Calculations on Ca3NF3 [Pm-3m] with r2SCANh yield a ΔH_f of -3.1 eV per atom.